Computed values

Hf2Zr2N3 in R3m, no. 160, V_{N}⁰ center (next to 6 Zr), -0.8% biaxial epitaxial strain on (0001) (ordered-phase indexing), 28-atom simulation cell / DFT-PBE / average outward displacement of the defect's nearest neighbors 0.034 Å / largest atomic shift in the host crystal 0.066 Å
Li2MnCoAs2 in P-4m2, (001) surface, 12.4 Å film / MACE-MPA-0 (machine-learned potential) / surface formation energy 0.3 J/m^2